Computed values

LAK with a full core hole on r2SCAN geometries gives an O atom (neighbours Zn at 2.00 Å (which has 4 O), Zn at 2.01 Å (5 O), In at 2.17 Å (5 O), Zn at 2.20 Å (5 O)) in amorphous oxide of In and Zn in the atomic ratio 1:3 (quenched structure 2, no defects, broadening of 1 eV, energy axis shifted so the ZnO peak matches experiment) (remark: such values missed their lab check; a learned potential made the glass) an onset of the O K-edge absorption (where the cross-section reaches 0.25 Mb) of 531.39 eV, a centroid of the O K-edge absorption (over 528 to 548 eV) of 538.12 eV, a peak energy of the O K-edge absorption (1st of 3 peaks) of 533.8 eV, a peak energy of the O K-edge absorption (2nd of 3 peaks) of 536.7 eV and a peak energy of the O K-edge absorption (3rd of 3 peaks) of 543.4 eV.
LAK with a full core hole on r2SCAN geometries gives an O atom (neighbours Zn at 1.92 Å (which has 4 O), Zn at 1.96 Å (4 O), Zn at 2.04 Å (5 O), In at 2.21 Å (5 O)) in amorphous oxide of In and Zn in the atomic ratio 1:1 (quenched structure 4, no defects, broadening of 1 eV, energy axis shifted so the ZnO peak matches experiment) (remark: such values missed their lab check; a learned potential made the glass) an onset of the O K-edge absorption (where the cross-section reaches 0.25 Mb) of 531.65 eV, a centroid of the O K-edge absorption (over 528 to 548 eV) of 538.64 eV, a peak energy of the O K-edge absorption (1st of 3 peaks) of 534.1 eV, a peak energy of the O K-edge absorption (2nd of 3 peaks) of 536.9 eV and a peak energy of the O K-edge absorption (3rd of 3 peaks) of 541.4 eV.
LAK with a full core hole on r2SCAN geometries gives an O atom (neighbours In at 2.10 Å (which has 5 O), In at 2.12 Å (6 O), Zn at 2.13 Å (5 O), In at 2.14 Å (6 O)) in amorphous indium gallium zinc oxide with an atomic ratio of In:Ga:Zn = 5:1:3 (quenched structure 4, no defects, broadening of 1 eV, energy axis shifted so the ZnO peak matches experiment) (remark: such values missed their lab check; a learned potential made the glass) an onset of the O K-edge absorption (where the cross-section reaches 0.25 Mb) of 531.49 eV, a centroid of the O K-edge absorption (over 528 to 548 eV) of 538.23 eV, a peak energy of the O K-edge absorption (1st of 2 peaks) of 533.9 eV and a peak energy of the O K-edge absorption (2nd of 2 peaks) of 539.9 eV.
LAK with a full core hole on r2SCAN geometries predicts that an O atom (of a hydroxyl; neighbours Zn at 2.04 Å (which has 4 O), In at 2.14 Å (6 O), Ga at 2.18 Å (5 O); H at 1.022 Å; 1.02 Å from the defect) at interstitial H (charge +1; as a hydroxyl; nearest metals Zn at 2.4 Å, Ga at 2.5 Å, In at 2.6 Å, In at 2.7 Å and In at 2.7 Å) in amorphous indium gallium zinc oxide with an atomic ratio of In:Ga:Zn = 2:1:1 (1 eV smearing, energy calibration from the experimental ZnO peak position) (remark: such values missed their lab check; a learned potential made the glass) has an onset of the O K-edge absorption (where the cross-section reaches 0.25 Mb) of 533.28 eV, a centroid of the O K-edge absorption (over 528 to 548 eV) of 539.54 eV, a peak energy of the O K-edge absorption (1st of 2 peaks) of 535.8 eV and a peak energy of the O K-edge absorption (2nd of 2 peaks) of 540.4 eV.
LAK with a full core hole on r2SCAN geometries predicts that an O atom (neighbours Ga at 1.89 Å (which has 4 O), Zn at 1.91 Å (4 O), In at 2.13 Å (5 O); 2.3 Å from the defect) at an O vacancy (charge +2; the missing O was bonded to 1 In, 1 Ga and 1 Zn; nearest metals In at 2.3 Å, Zn at 2.5 Å, Ga at 2.7 Å, In at 3.4 Å and In at 3.5 Å) in amorphous indium gallium zinc oxide with an atomic ratio of In:Ga:Zn = 1:1:4 (1 eV smearing, energy calibration from the experimental ZnO peak position) (remark: such values missed their lab check; a learned potential made the glass) has an onset of the O K-edge absorption (where the cross-section reaches 0.25 Mb) of 531.53 eV, a centroid of the O K-edge absorption (over 528 to 548 eV) of 538.55 eV, a peak energy of the O K-edge absorption (1st of 3 peaks) of 534.2 eV, a peak energy of the O K-edge absorption (2nd of 3 peaks) of 536.7 eV and a peak energy of the O K-edge absorption (3rd of 3 peaks) of 544.5 eV.
r2SCAN with a full core hole predicts that an O atom (of a hydroxyl; neighbours Zn at 2.03 Å (which has 4 O), Zn at 2.07 Å (4 O), In at 2.27 Å (6 O); H at 0.988 Å; 0.99 Å from the defect) at interstitial H (charge +1; as a hydroxyl; nearest metals Zn at 2.2 Å, Zn at 2.5 Å, Zn at 2.5 Å, In at 2.7 Å and Zn at 3.1 Å) in amorphous indium gallium zinc oxide with an atomic ratio of In:Ga:Zn = 1:1:2 (1 eV smearing, energy calibration from the experimental ZnO peak position) (remark: such values missed their lab check; a learned potential made the glass) has an onset of the O K-edge absorption (where the cross-section reaches 0.25 Mb) of 533.97 eV, a centroid of the O K-edge absorption (over 528 to 548 eV) of 539.11 eV and a peak energy of the O K-edge absorption (the only peak) of 536.2 eV.
r2SCAN with a full core hole gives an O atom (of a hydroxyl; neighbours Zn at 2.02 Å (which has 5 O), Zn at 2.03 Å (4 O), In at 2.45 Å (6 O); H at 0.973 Å; 0.97 Å from the defect) at interstitial H (charge +1; as a hydroxyl; nearest metals Zn at 2.4 Å, In at 2.5 Å, Zn at 2.5 Å, In at 2.6 Å and In at 2.6 Å) in amorphous indium gallium zinc oxide with an atomic ratio of In:Ga:Zn = 4:2:3 (1 eV smearing, energy calibration from the experimental ZnO peak position) (remark: such values missed their lab check; a learned potential made the glass) an onset of the O K-edge absorption (where the cross-section reaches 0.25 Mb) of 533.22 eV, a centroid of the O K-edge absorption (over 528 to 548 eV) of 539.22 eV, a peak energy of the O K-edge absorption (1st of 2 peaks) of 536.1 eV and a peak energy of the O K-edge absorption (2nd of 2 peaks) of 537.7 eV.
LAK with a full core hole on r2SCAN geometries gives an O atom (neighbours Ga at 1.82 Å (which has 4 O), Zn at 1.93 Å (5 O), In at 2.26 Å (6 O)) in amorphous InGaZnO4 (cooled at 3 K/ps) (defect-free, quenched sample 2, rearranged to a lower form, 1 eV broadening, energy scale calibrated to ZnO's measured peak) (remark: such values missed their lab check; a learned potential made the glass) an onset of the O K-edge absorption (where the cross-section reaches 0.25 Mb) of 531.92 eV, a centroid of the O K-edge absorption (over 528 to 548 eV) of 538.45 eV, a peak energy of the O K-edge absorption (1st of 3 peaks) of 535.0 eV, a peak energy of the O K-edge absorption (2nd of 3 peaks) of 538.3 eV and a peak energy of the O K-edge absorption (3rd of 3 peaks) of 546.6 eV.
r2SCAN with a full core hole gives an O atom (neighbours Zn at 2.00 Å (which has 5 O), Ga at 2.00 Å (5 O), Zn at 2.01 Å (4 O), Zn at 2.04 Å (5 O)) in amorphous indium gallium zinc oxide with an atomic ratio of In:Ga:Zn = 1:3:2 (quench 4, defect-free, rearranged to lower energy, 1 eV broadening, energies calibrated to expt. ZnO peak) (remark: such values missed their lab check; a learned potential made the glass) an onset of the O K-edge absorption (where the cross-section reaches 0.25 Mb) of 532.18 eV, a centroid of the O K-edge absorption (over 528 to 548 eV) of 538.81 eV, a peak energy of the O K-edge absorption (1st of 4 peaks) of 534.7 eV, a peak energy of the O K-edge absorption (2nd of 4 peaks) of 537.5 eV, a peak energy of the O K-edge absorption (3rd of 4 peaks) of 540.2 eV and a peak energy of the O K-edge absorption (4th of 4 peaks) of 547.0 eV.
r2SCAN with a full core hole predicts that an O atom (neighbours In at 2.00 Å (which has 4 O), In at 2.04 Å (5 O)) in amorphous oxide of In and Ga in the atomic ratio 1:1 (quenched structure 4, no defects, broadening of 1 eV, energy axis shifted so the ZnO peak matches experiment) (remark: such values missed their lab check; a learned potential made the glass) has an onset of the O K-edge absorption (where the cross-section reaches 0.25 Mb) of 529.95 eV, a centroid of the O K-edge absorption (over 528 to 548 eV) of 538.27 eV, a peak energy of the O K-edge absorption (1st of 5 peaks) of 532.2 eV, a peak energy of the O K-edge absorption (2nd of 5 peaks) of 534.2 eV, a peak energy of the O K-edge absorption (3rd of 5 peaks) of 536.2 eV and a peak energy of the O K-edge absorption (4th of 5 peaks) of 538.7 eV.
LAK with a full core hole on r2SCAN geometries predicts that an O atom (neighbours In at 2.06 Å (which has 5 O), In at 2.15 Å (6 O), In at 2.17 Å (5 O)) in In2O3 (amorphous) (quenched structure 4, no defects, broadening of 1 eV, energy axis shifted so the ZnO peak matches experiment) (remark: such values missed their lab check; a learned potential made the glass) has an onset of the O K-edge absorption (where the cross-section reaches 0.25 Mb) of 530.63 eV, a centroid of the O K-edge absorption (over 528 to 548 eV) of 538.34 eV, a peak energy of the O K-edge absorption (1st of 3 peaks) of 532.7 eV, a peak energy of the O K-edge absorption (2nd of 3 peaks) of 536.8 eV and a peak energy of the O K-edge absorption (3rd of 3 peaks) of 541.8 eV.
LAK with a full core hole on r2SCAN geometries predicts that an O atom (neighbours Ga at 1.83 Å (which has 4 O), Ga at 1.87 Å (4 O), In at 2.27 Å (6 O); 2.13 Å from the defect) at an O vacancy (charge +2; the missing O was bonded to 1 In and 2 Ga; nearest metals Ga at 2.0 Å, Ga at 2.1 Å, In at 2.2 Å, Ga at 3.2 Å and In at 3.2 Å) in amorphous oxide of In and Ga in the atomic ratio 3:1 (1 eV smearing, energy calibration from the experimental ZnO peak position) (remark: such values missed their lab check; a learned potential made the glass) has an onset of the O K-edge absorption (where the cross-section reaches 0.25 Mb) of 532.01 eV, a centroid of the O K-edge absorption (over 528 to 548 eV) of 538.46 eV, a peak energy of the O K-edge absorption (1st of 2 peaks) of 534.7 eV and a peak energy of the O K-edge absorption (2nd of 2 peaks) of 539.8 eV.
LAK with a full core hole on r2SCAN geometries predicts that an O atom (neighbours Zn at 1.95 Å (which has 4 O), In at 2.04 Å (5 O), In at 2.09 Å (6 O)) in amorphous indium gallium zinc oxide with an atomic ratio of In:Ga:Zn = 5:1:6 (quenched structure 4, no defects, broadening of 1 eV, energy axis shifted so the ZnO peak matches experiment) (remark: such values missed their lab check; a learned potential made the glass) has an onset of the O K-edge absorption (where the cross-section reaches 0.25 Mb) of 531.39 eV, a centroid of the O K-edge absorption (over 528 to 548 eV) of 538.27 eV, a peak energy of the O K-edge absorption (1st of 4 peaks) of 533.1 eV, a peak energy of the O K-edge absorption (2nd of 4 peaks) of 535.2 eV, a peak energy of the O K-edge absorption (3rd of 4 peaks) of 537.9 eV and a peak energy of the O K-edge absorption (4th of 4 peaks) of 546.0 eV.
r2SCAN with half a core hole gives an O atom (neighbours Ga at 1.83 Å (which has 4 O), Ga at 1.92 Å (5 O), Ga at 1.93 Å (4 O)) in amorphous Ga2O3 (defect-free, quenched sample 2, 1 eV broadening, energy scale calibrated to ZnO's measured peak) (remark: such values missed their lab check; a learned potential made the glass) an onset of the O K-edge absorption (where the cross-section reaches 0.25 Mb) of 532.92 eV, a centroid of the O K-edge absorption (over 528 to 548 eV) of 539.57 eV, a peak energy of the O K-edge absorption (1st of 4 peaks) of 534.5 eV, a peak energy of the O K-edge absorption (2nd of 4 peaks) of 536.7 eV, a peak energy of the O K-edge absorption (3rd of 4 peaks) of 538.7 eV and a peak energy of the O K-edge absorption (4th of 4 peaks) of 546.3 eV.
LAK with a full core hole on r2SCAN geometries predicts that an O atom (neighbours Ga at 1.84 Å (which has 5 O), In at 2.06 Å (6 O), In at 2.17 Å (6 O)) in amorphous indium gallium zinc oxide with an atomic ratio of In:Ga:Zn = 4:1:1 (quenched structure 2, no defects, broadening of 1 eV, energy axis shifted so the ZnO peak matches experiment) (remark: such values missed their lab check; a learned potential made the glass) has an onset of the O K-edge absorption (where the cross-section reaches 0.25 Mb) of 532.02 eV, a centroid of the O K-edge absorption (over 528 to 548 eV) of 538.47 eV, a peak energy of the O K-edge absorption (1st of 3 peaks) of 534.6 eV, a peak energy of the O K-edge absorption (2nd of 3 peaks) of 536.9 eV and a peak energy of the O K-edge absorption (3rd of 3 peaks) of 547.1 eV.
LAK with a full core hole on r2SCAN geometries predicts that an O atom (neighbours Ga at 1.79 Å (which has 4 O), Zn at 1.89 Å (4 O), Zn at 1.97 Å (5 O)) in amorphous indium gallium zinc oxide with an atomic ratio of In:Ga:Zn = 1:3:6 (quenched structure 2, no defects, broadening of 1 eV, energy axis shifted so the ZnO peak matches experiment) (remark: such values missed their lab check; a learned potential made the glass) has an onset of the O K-edge absorption (where the cross-section reaches 0.25 Mb) of 532.32 eV, a centroid of the O K-edge absorption (over 528 to 548 eV) of 538.63 eV and a peak energy of the O K-edge absorption (the only peak) of 535.5 eV.
r2SCAN with half a core hole predicts that an O atom (of a hydroxyl; neighbours Zn at 2.02 Å (which has 5 O), Zn at 2.19 Å (4 O), In at 2.21 Å (5 O); H at 0.978 Å; 0.98 Å from the defect) at interstitial H (charge +1; as a hydroxyl; nearest metals Zn at 2.3 Å, Ga at 2.5 Å, In at 2.7 Å, Zn at 2.8 Å and Ga at 3.0 Å) in amorphous indium gallium zinc oxide with an atomic ratio of In:Ga:Zn = 1:2:1 (1 eV smearing, energy calibration from the experimental ZnO peak position) (remark: such values missed their lab check; a learned potential made the glass; includes a lasting rearrangement of the glass) has an onset of the O K-edge absorption (where the cross-section reaches 0.25 Mb) of 533.62 eV, a centroid of the O K-edge absorption (over 528 to 548 eV) of 540.13 eV, a peak energy of the O K-edge absorption (1st of 2 peaks) of 539.5 eV and a peak energy of the O K-edge absorption (2nd of 2 peaks) of 546.2 eV.